DFT results

| Crystal | Symmetry | Method | Mean imaginary dielectric constant ε₂ due to interband transitions at wavelengths of 800 to 2500 nm |
|---|---|---|---|
| Ti<sub>3</sub>Ni<sub>5</sub>P<sub>4</sub> | #6 | r2SCAN meta-GGA | 36 |
| La<sub>2</sub>CuZn<sub>4</sub>Al<sub>3</sub> | #115 | r2SCAN meta-GGA | 31 |
| PdCu<sub>12</sub>Au<sub>3</sub> | #123 | r2SCAN meta-GGA | 47 |
| Ca<sub>3</sub>Ga<sub>2</sub>Sn<sub>4</sub> | #12 | r2SCAN meta-GGA | 18 |
| ZrTiGa | P4/nmm | r2SCAN meta-GGA | 27 |
| CaSc<sub>2</sub>Cu<sub>4</sub>Si<sub>4</sub> | #71 | r2SCAN meta-GGA | 17 |
| HfTi<sub>2</sub>AuC | #123 | r2SCAN meta-GGA | 18 |
| ScHfAu<sub>4</sub> | #123 | r2SCAN meta-GGA | 15 |
| NiRuP<sub>4</sub> | #10 | r2SCAN meta-GGA | 12 |
| VMo<sub>5</sub>Cr<sub>4</sub> | #123 | r2SCAN meta-GGA | 45 |
| Mg<sub>2</sub>Rh<sub>12</sub>P<sub>7</sub> | #174 | r2SCAN meta-GGA | 33 |
| Zr<sub>2</sub>NbSn | #123 | r2SCAN meta-GGA | 37 |